Calculated properties

1. orthorhombic CaMgHfGe2 (calcium magnesium hafnium germanide) (Cmmm), +1% isotropic strain within the (001) plane: r2SCAN density of states within about 0.2 eV of the Fermi level 0.234 states/eV per atom
2. orthorhombic LaScAl2O6 (lanthanum scandium aluminum oxide) (Imm2): mBJ (remark: doubtful) hole mass (harmonic mean over directions) 1.323 m_e